| Formula | Space group | Method | Result |
|---|---|---|---|
| Bi4CaO6Br2 | #139 | r2SCAN+D3(BJ) | near-Fermi-level density of states (DOS, window half-width ≈ 0.4 eV) 0.118 states/eV per atom; polycrystalline shear modulus in the Voigt-Reuss-Hill approximation 31.28 GPa; E_VRH 76.94 GPa; C11 135.6 GPa; C12 78.78 GPa; C13 23.47 GPa |
| Ni3CuPt6Ru6 | #42 | PBEsol | near-Fermi-level density of states (DOS, window half-width ≈ 0.4 eV) 1.318 states/eV per atom |